| Compound | Symmetry | Case | Theory | Longitudinal modulus used as AMSET input [GPa] |
|---|---|---|---|---|
| BiGeTe$_3$ | P$\bar{3}$1m | temperature: 600, bands: hse06, carriers: electrons, doping: 19 | strained cells' stresses (r²SCAN+rVV10) | 41 |
| HgAg$_2$SiSe$_2$S$_2$ | C2 | - | strained cells' stresses (r²SCAN) | 68 |
| MgBeSn2P4 | I-4 | temperature: 900, carriers: electrons, doping: 19 | strained cells' stresses (r²SCAN+rVV10) | 124 |
| Mg3In2Se6 | R3 | - | strained cells' stresses (r²SCAN+rVV10) | 55 |
| In$_2$Zn$_3$Se$_6$ | R3 | - | strained cells' stresses (r²SCAN) | 73 |
| ordered Hg$_{0.25}$Zn$_{0.75}$Se | Pmn2$_1$ | temperature: 600, bands: hse06, carriers: holes, doping: 19 | strained cells' stresses (r²SCAN+rVV10) | 96 |
| LiSi2N3 | Cmc21 | - | strained cells' stresses (r²SCAN) | 351 |
| Cu2TiSe3 | C2/m | - | strained cells' stresses (r²SCAN+rVV10) | 103 |